DFT results

HSE06-D3(BJ)//r²SCAN+rVV10 predicts that the reaction O-H* + MoO2Cl2 → O-MoO2Cl* + HCl at a full inhibitor layer of 1-octanethiol (bound by OctSH + OH* → C8H17S* + H2O; 4.5 per nm²) on OH-terminated amorphous Al$_{2}$O$_{3}$ (7.2 OH nm⁻²) (1.11 nm² surface unit cell) (remark: not checked against measurements; one patch of a glass that a learned potential made; the separated products may be too high; the slab has a lower form) has a reaction energy including product desorption, relative to the separated reactants of 0.59 eV.

ωB97M-V//r²SCAN+rVV10 predicts that the reaction Hf* + 4 F* + 2 HBr(g) → Hf vacancy + HfF2Br2(g) + 2 HF(g) at a top Hf atom (originally bonded to already come out onto the surface, 6.3 Å from its site, and has 6 F) on F-terminated m-HfO$_{2}$($\bar{1}$11) (18.3 F nm⁻²) (1.31 nm² supercell with the surface rebuilt) (remark: r2SCAN+rVV10 missed its lab check on which materials etch; the surface has many rebuilt forms, and lower ones may exist; the surface is metastable, as it has a lower form) has an overall reaction energy per atom removed of 3.31 eV.

r²SCAN+rVV10 predicts that the etch step *Zn + *OH + HF(g) → *Zn-F + H2O(g) (HF turning OH into H2O; once the site has reacted with 1 HF) on pristine (10$\bar{1}$0) facet of hexagonal wurtzite ZnO (1.34 nm² supercell) has a highest occupied level of the slab relative to the vacuum level before reaction of -6.16 eV, a vacuum-aligned LUMO level of the starting slab of -4.91 eV, a vacuum-referenced energy of the slab's highest occupied state after reaction and desorption of any volatile product of -6.17 eV and a lowest unoccupied eigenvalue of the reacted slab, referenced to the vacuum level, with no gas-phase products present of -4.92 eV.

r²SCAN+rVV10 predicts that a (111) superlattice of perovskite SrTiO3 and BaTiO3 (1 and 1 cation planes in turn, stress-free, space group R3m, pseudocubic axes a ≤ b ≤ c) (remark: not checked against measurements) has a unit cell parameter a of 3.952 Å, a lattice parameter b of 3.952 Å, a unit cell parameter c of 3.952 Å, a formula-unit volume of 61.72 Å³, an avg. ∠M–X–M (X = anion linking MX₆ octahedra) of 174.0 ° and a max(abs(α − 90°), abs(β − 90°), abs(γ − 90°)) of 0.1 °.

HISS predicts that an interstitial O2 molecule in amorphous In-Ga oxide (In:Ga = 1:1) (at a site beside a void where it rests at charge 0 as a triplet O2 molecule, with O bonded to no metal, and O bonded to no metal) (remark: a learned potential made the glass; not checked against measurements, and a related check on crystals missed; one site in one model) has a correlation energy U of -0.37 eV.

transition-state theory on rev-vdW-DF2//r²SCAN+rVV10 gives the etch step (*O)3Si(CH3) + HF(g) → (*O)3SiF + CH4(g) (HF replacing CH3) on α-cristobalite SiO2(101) with 4.9 Si-CH3 per nm² (surface unit cell of 1.63 nm²) (remark: r2SCAN+rVV10 missed its lab check on barriers) a log10 of the rate per empty site in s⁻¹ for gas-phase reactant at 1 Torr crossing the barrier at 25 °C of -22.4, a log10 of the rate per empty site in s⁻¹ for gas-phase reactant at 1 Torr crossing the barrier at 250 °C of -11.8, a log10 of the rate per empty site in s⁻¹ for gas-phase reactant at 1 Torr crossing the barrier at 600 °C of -6.0, a log10 of the rate coefficient in s⁻¹ for crossing the activation barrier from the adsorbed state, 25 °C of -19.4, a log10 of the rate coefficient in s⁻¹ for crossing the activation barrier from the adsorbed state, 250 °C of -6.0 and a log10 of the rate coefficient in s⁻¹ for crossing the activation barrier from the adsorbed state, 600 °C of 1.1.

rev-vdW-DF2 predicts that AlH3Br adsorbed on Al-terminated γ-TiAl(110) (remark: this method missed its lab check; a bond is so stretched that an adsorbate may be little more than its pieces; some starts fell apart, so it may be short-lived) has a formation energy referenced to solid Al and gas-phase HBr and H$_{2}$ of -2.61 eV.

DD-PBE0 on HSE06 geometries predicts that the hydrogen-carbon pair ($\mathrm{H_{i}}$–$\mathrm{C_{O}}$) in m-zirconium dioxide (charge 0, spin 1/2, on the O site with 3 Zr at a mean 2.09 Å, about C1 symmetry, nucleus: O with 4 Zr at 2.17 to 2.31 Å, 2.91 Å from the atom with the most spin) (remark: this charge is never the stable one; the sign means little, as η is near 1) has a ¹⁷O C$_{Q}$ of -0.79 MHz.